Computed values

Q: What does DD-RSH-CAM give for Fe substituting for P in Cu3PS4 in Pmn21 (1 in 4)?
A: The calculated widest gap near the Fermi level is 1.606 eV, the calculated gap between filled and empty levels is 0.000 eV, the net spin moment of the cell is 3 μB and the largest spin moment on one atom is 4.041 μB.

Task: estimate the DFT (PBEsol) result for neutral interstitial Si (Si_i) in tetragonal HfSiS in P4/nmm (pure-element reservoirs, 24-atom supercell) (remark: doubtful).
Answer: formation energy 5.2 eV

Q: What does hybrid DFT (HSE06) give for Sr substituting for Ca (8-fold site) in Ca3Ir2Si4 in C2/m (1 in 9)?
A: The substitution energy is 0.0 eV.

Task: estimate the hybrid DFT (HSE06) result for orthorhombic MgZn2S3(010) surface in Imm2 (11.6 Å thick film).
Answer: calculated band gap 3.8 eV

Q: What does hybrid DFT (HSE06) give for a Rh dopant on a Ge site (Rh_Ge) in alpha-GeSe in Pnma (1/16 substitution)?
A: The calculated gap between filled and empty levels is 0.728 eV, the net spin moment of the cell is 1 μB and the largest spin moment on one atom is 0.576 μB.

Task: estimate the PET-OMat-S+D3(BJ) (machine-learned potential) result for a neutral Te vacancy (site 1 of 2) in Sb3Te2S in P-3m1 (48-atom cell, from the pure elements).
Answer: formation energy 1.5 eV

Task: estimate the DFT (r2SCAN) result for hexagonal SrCu3Ge2 in P63/mmc.
Answer: lattice constant a 4.119 Å and lattice constant c 14.46 Å

Task: estimate the DFT (r2SCAN) result for orthorhombic Cu2SnTe3(100) surface in Imm2 (4.3 Å thick film).
Answer: surface energy 0.3 J/m2